First-principles data

Within HLE16, lithium niobate-type MgO3Ti (-1% biaxial strain in the (0001) plane) is found to have a calculated energy gap of 3.3 eV. Experimentally, unstrained MgO3Ti (R-3) has a band gap of 3.7 eV (298 K). Cd3S6Te2Zn5 (P3m1, No. 156) was studied in HISS+SOC, where its calculated energy gap equals 1.2 eV.